trigonal La$_3$Rh$_4$Bi$_2$Sb$_2$ (P$\bar{3}$m1, trigonal) | r2SCAN | avg. Bader vol. (La) 21.7 Å^3 | avg. Bader vol. (Rh) 23.5 Å^3 | avg. Bader vol. (Bi) 27.2 Å^3 | avg. Bader vol. (Sb) 26.5 Å^3